First-principles data

Si(nPr)Cl3 adsorbed on hydroxylated monoclinic ZrO2(-111), with 4.5 bridging OH per nm², coverage 0.75 per nm², reacted: split into SiC3H7Cl2 (on O and Zr) and Cl (on Zr), 1 Si-Cl bond opened by rev-vdW-DF2//r2SCAN+rVV10 (remark: not checked against measurements; other products may be lower) → reaction energy for chemisorption from the gas, with reaction at the surface (negative = exothermic) -2.11 eV
orthorhombic Lu₂Ni₃Si₅ (space group #72), r2SCAN structure, axes c < a < b by LAK → ballistic-limit conductance per cross-sectional area, current crossing the (111) plane 0.343 ×10¹⁵ S/m²
rhombohedral indium gallium zinc oxide (space group #160), Ca dopant on an In site, ordered model, charge -1, no free-carrier scattering, 1e20 defects/cm³, averaged over directions by HSE06 (partly with r2SCAN force constants) + T-matrix and Boltzmann transport (remark: the same calculation in r2SCAN missed its lab check on dopants that give free carriers; the defect's scattering is probably a little low; the real, disordered material conducts heat much less well) → lattice contribution to thermal conductivity at room temperature including boundary scattering with L_b = 20 nm 5.57 W/m·K, lattice contribution to thermal conductivity at room temperature including boundary scattering with L_b = 100 nm 9.93 W/m·K, lattice contribution to thermal conductivity at room temperature including boundary scattering with L_b = 1000 nm 16.8 W/m·K
amorphous SiO₂ surface bearing 4.1 OH groups per nm², reaction O-[C5H13O2Si]* + MoCl5 → O-MoCl4* + [C5H13O2Si]Cl at a full inhibitor layer of trimethoxy(propyl)silane (bound by Si(nPr)(OMe)3 + H* → SiC5H13O2* + CH4O; 2.8 per nm²), less one molecule per cell,, 1.45 nm² cell, gas at 10 Pa by transition-state theory on HSE06-D3(BJ)//r2SCAN+rVV10 (remark: not checked against measurements; one patch of a glass that a learned potential made; the slab has a lower form; with estimated vibrations) → log10 of the net turnover frequency in s⁻¹ at 250 °C, neglecting competing reactions -14.9, log10 of the net turnover frequency in s⁻¹ at 400 °C, neglecting competing reactions -11.8, log10 of the net turnover frequency in s⁻¹ at 550 °C, neglecting competing reactions -9.8
loss of one Cl ligand from Al(CH₃CH(CH₃)O)Cl₂* to form Al(CH₃CH(CH₃)O)Cl* and Cl* on Al₃Ti(110) with Al termination by r2SCAN+rVV10//rev-vdW-DF2 (remark: this method puts whole depositions too far uphill) → surface reaction energy ΔE, each adsorbate in its own cell 0.32 eV
decomposition of adsorbed SiHOC(CH₃)(CHC(CH₃)(O)) to adsorbed acetylacetonate and adsorbed SiH on the silicon-terminated (011) surface of IrSi (indexed with b < a < c), acac: acetylacetonate by RPBE//rev-vdW-DF2 (remark: a much lower path may exist) → activation energy (E_a) relative to the adsorbed reactant state 1.10 eV
*CHOH → *COH + *H over Mo(111) by optB88-vdW//rev-vdW-DF2 (remark: the same calculation in rev-vdW-DF2 missed its lab check) → activation energy (E_a) relative to the adsorbed reactant state 0.49 eV
c-silicon, Ga–vacancy pair, charge -1, spin 1, about C3v symmetry by DD-PBE0 on HSE06 geometries → net unpaired spin on all gallium atoms combined 0.00 electrons, net unpaired spin on all silicon atoms combined 2.00 electrons
amorphous Ga-Zn-O with Ga:Zn = 1:5, Zn atom (bonded to 4 O; 3.54 Å from the defect) at an O vacancy holding one H (charge +1; as H on metal; the missing O was bonded to 1 Ga and 3 Zn; nearest metals Zn at 1.5 Å, Zn at 2.1 Å, Zn at 2.1 Å, Ga at 2.4 Å and Zn at 3.4 Å) by DFT (r2SCAN) (remark: such values missed their lab check; a learned potential made the glass) → ⁶⁷Zn NQCC (C_Q) 20.3 MHz, EFG asymmetry parameter η 0.13
gaseous GaH3(OMe2)⁺, doublet, cation of: (dimethyl ether)trihydridogallium by ωB97X-D3(BJ) → shortest Ga–H bond length (central atom to ligand) 1.529 Å, maximum centre-to-ligand Ga–H distance 1.657 Å, interatomic distance d(Ga-O) 1.940 Å, θ_min(H–Ga–H) 63 °, maximum H-Ga-H angle 136 °, minimum H-Ga-O angle 102 °
a-Al₂O₃ with F coverage of 7.2 nm⁻², C atom (bonded to 3 H and C; one of 2 alike) of intact adsorbed acetylacetone (enol), coverage 0.90 per nm² by r2SCAN+rVV10 (remark: one small patch, and a learned potential made the glass; the surface is metastable, as it has a lower form) → distance from C to its nearest bonded H neighbour 1.09 Å, largest bonded C–H distance 1.10 Å, length of the C–C bond 1.49 Å, height above the topmost non-hydrogen atom of the adsorbate-free surface 1.2 Å
adsorbed CH₃CH₂CH₃ on Ru(10-15) by rev-vdW-DF2 → internal C-C bond length of the adsorbate 1.53 Å
bixbyite (Ia-3) Y₂O₃ with a hydroxylated (111) face carrying bridging OH at an areal density of 3.1 nm⁻², Cl atom (in Cl3Hf; bonded to Hf, and to Y of the surface; accepting an H bond from O) of the adsorbed product of the step O-H* + HfCl4 → O-HfCl3* + HCl, coverage 0.52 per nm² by r2SCAN+rVV10 (remark: the product may have lower forms) → bond distance R(Cl–Hf) 2.59 Å, Cl–Y(surf) bond length 3.09 Å, H···acceptor distance of the hydrogen bond accepted from O 2.49 Å, height above the topmost non-hydrogen atom of the adsorbate-free surface 1.9 Å
amorphous In-Ga-Zn oxide (In:Ga:Zn = 2:1:2), O atom (bonded to 1 Ga and 3 Zn at 1.86 to 2.15 Å), defect-free, quenched sample 4 by r2SCAN with semicore states (remark: such values missed their lab check; a learned potential made the glass) → C_Q(¹⁷O) 3.02 MHz
amorphous HfO₂ with 6.7 OH groups per square nanometer, reaction O-H* + Ti(OiPr)4 → O-Ti(OiPr)3* + iPrOH (first ligand exchange), 1.19 nm² cell by transition-state theory on HSE06-D3(BJ)//r2SCAN+rVV10 (remark: r2SCAN+rVV10 missed its lab check on barriers; crowded by its periodic images; one patch of a glass that a learned potential made; the products lie above the transition state) → log k (base 10, s⁻¹) referenced to the adsorbed state, T = 100 °C 6.9, log k (base 10, s⁻¹) referenced to the adsorbed state, T = 200 °C 8.1, log k (base 10, s⁻¹) referenced to the adsorbed state, T = 300 °C 8.8, log k (base 10, s⁻¹) referenced to the adsorbed state, T = 400 °C 9.3
Mo substituting for Al at the Σ3 (112)[1-10] symmetric tilt grain boundary in NiAl with the CsCl structure, one solute atom per 0.80 nm² by RPBE (remark: not checked against measurements) → change in Griffith work of interfacial separation per solute atom (Rice-Wang, negative if embrittling), solute at the energetically preferred site on either fracture surface -0.18 eV
a-Ga₂O₃, O atom (bonded to 3 Ga; 3.08 Å from the defect) at an O vacancy holding one H (charge +1; as H on metal; the missing O was bonded to 3 Ga; nearest metals Ga at 1.7 Å, Ga at 2.5 Å, Ga at 2.6 Å, Ga at 3.6 Å and Ga at 3.6 Å) by LAK on r2SCAN geometries (remark: such values missed their lab check; a learned potential made the glass; includes a lasting rearrangement of the glass) → C_Q(¹⁷O) 3.19 MHz
oxygen vacancy in 10:1:1 amorphous In-Ga-Zn oxide (In:Ga:Zn cation ratio), 177-atom sample no. 7, Fermi level at the conduction band minimum, against ½O2 by DD-PBE0 (remark: a learned potential made the glass; not checked against measurements; the highest saddle's energy is only estimated; corrected for the glass's own relaxation) → formation energy of the most stable site plus percolation barrier for migration, charge +2 2.94 eV
Si₂₈B₆P₄O₇₅ glass (a borophosphosilicate with Si, B and P in the atomic proportions 14:3:2), one CH4 molecule by PBE0-D3(BJ) on r2SCAN+rVV10 geometries (remark: not checked against measurements; the glass is a bond-switching model) → solution energy E_sol at the lowest-energy site (gas-phase reference, negative = bound, median over 5 simulation cells) -0.27 eV
elementary step Ir(cyclo[CH₂CH₂CHCHCH₂CHCHCH])* → Ir* + cyclo[CH₂CH₂CHCHCH₂CHCHCH]* over IrAl(110) with mixed Al/Ir termination by optB88-vdW//rev-vdW-DF2 (remark: the same calculation in rev-vdW-DF2 missed its lab check) → activation energy (E_a) relative to the adsorbed reactant state 2.54 eV
atomic Ni adsorbed on Ni(111) by r2SCAN+rVV10//rev-vdW-DF2 (remark: the same calculation in rev-vdW-DF2 missed its lab check) → formation energy relative to the Ni bulk phase 1.26 eV
dissociation of SiH₂Cl₂* into SiHCl₂* and H* on the Si-terminated C54 TiSi₂(111) surface precovered with 8.8 Br atoms/nm², 1.36 nm² cell by rev-vdW-DF2 (remark: this method missed its lab check on clean surfaces' barriers; the surface itself rearranges; the layer rearranges into a higher form than its reference, and a lower one may exist; an adsorbed state may be short-lived; the layer has a lower arrangement that the search missed; counts from the reactant's rearranged layer; the top may be too high, as its layer is in a higher form than the reactant's; the search may have missed a lower arrangement of the layer; may include a further rebuilding of the surface; the layer is metastable) → reverse E_a relative to isolated adsorbed products 1.47 eV
H₂F₃⁻-induced Si–Si cleavage of Si(SiH₃)₂(OH)-SiH₃ in water (cluster model for Si), 3 further explicit waters, etchant at 1 mol/L, associative path by ωB97M-V/SMD//B3LYP-D4 (remark: this method missed its lab check) → electronic energy of the product complex relative to the isolated reactants -130.9 kJ mol⁻¹